Rb3Al4SbBr12 (I23) by r2SCAN+rVV10 → cell volume per atom 33.3 Å³ per atom
tetragonal Mg2Rh5GeB2 (P4/mbm, No. 127) by PBEsol, quasi-harmonic to first order → average linear thermal expansion coefficient from 300 to 1000 K calculated with PBEsol 10.3 ppm/°C, average linear thermal expansion coefficient at 300 K (PBEsol) 9.3 ppm/°C, average Grüneisen parameter at 300 K (PBEsol) 1.99, thermal pressure coefficient αK_T at 300 K (PBEsol) 5.73 MPa/K